First-principles data

Compound; Symmetry; Theory; Result
Ca3PdPt2; Cmmm; r2SCAN; worst-axis ρ_0λ 27.3 ×10⁻¹⁶ Ω m²
Ba2Ir3PtSn4; P-4m2; r2SCAN; worst-axis ρ_0λ 69.0 ×10⁻¹⁶ Ω m²
Cr4InGeC2; P-6m2; r2SCAN; "worst-axis ρ_0λ 76.0 ×10⁻¹⁶ Ω m²; charge-current spin polarization P_j -2 %"
Sr3Zn3Ge2; Cmcm; r2SCAN; worst-axis ρ_0λ 81.4 ×10⁻¹⁶ Ω m²
Sr2ZnNbO6; C2/m; r2SCAN; "worst-axis ρ_0λ 34.6 ×10⁻¹⁶ Ω m²; charge-current spin polarization P_j -99 %"
FePd5Se; P4/mmm; r2SCAN; worst-axis ρ_0λ 32.4 ×10⁻¹⁶ Ω m²
La2CoRu; P2_1/m; r2SCAN; worst-axis ρ_0λ 69.3 ×10⁻¹⁶ Ω m²
TlAgMn2Br8; P-3; r2SCAN+U+rVV10; "worst-axis ρ_0λ 360 ×10⁻¹⁶ Ω m²; charge-current spin polarization P_j 100 %"
Zr2Be2Zn; Cmmm; r2SCAN; worst-axis ρ_0λ 15.2 ×10⁻¹⁶ Ω m²
V7Sn; I4/mmm; r2SCAN; "worst-axis ρ_0λ 23.6 ×10⁻¹⁶ Ω m²; charge-current spin polarization P_j -7 %"
CaGaTeO6; P-31c; r2SCAN; "worst-axis ρ_0λ 72.8 ×10⁻¹⁶ Ω m²; charge-current spin polarization P_j -100 %"
CaSn2Sb2; Cmcm; r2SCAN+rVV10; worst-axis ρ_0λ 72.2 ×10⁻¹⁶ Ω m²
Ru6PdP4; P-6m2; r2SCAN; worst-axis ρ_0λ 25.8 ×10⁻¹⁶ Ω m²
Sc11Pd4Au9; Cmmm; r2SCAN; worst-axis ρ_0λ 23.7 ×10⁻¹⁶ Ω m²
LaMg2Ru; Cmcm; r2SCAN; worst-axis ρ_0λ 23.5 ×10⁻¹⁶ Ω m²
Ni4RuGa5; P4/mmm; r2SCAN; worst-axis ρ_0λ 19.1 ×10⁻¹⁶ Ω m²
Mn5Rh; Amm2; r2SCAN; worst-axis ρ_0λ 38.9 ×10⁻¹⁶ Ω m²
La2Co7; R-3m; r2SCAN; "worst-axis ρ_0λ 42.1 ×10⁻¹⁶ Ω m²; charge-current spin polarization P_j 32 %"
Sr2PtAu3Al4; P-4m2; r2SCAN; worst-axis ρ_0λ 29.1 ×10⁻¹⁶ Ω m²
Ba8Au2P; C2/m; r2SCAN; "worst-axis ρ_0λ 89.6 ×10⁻¹⁶ Ω m²; charge-current spin polarization P_j -14 %"
Mg2AgZn16; R3m; r2SCAN; worst-axis ρ_0λ 14.5 ×10⁻¹⁶ Ω m²
CaSc2Pd4Ga; R-3m; r2SCAN; worst-axis ρ_0λ 12.9 ×10⁻¹⁶ Ω m²
MoP; I4_1md; r2SCAN; worst-axis ρ_0λ 12.2 ×10⁻¹⁶ Ω m²
Ti2SbTe2; R-3m; r2SCAN+rVV10; worst-axis ρ_0λ 143 ×10⁻¹⁶ Ω m²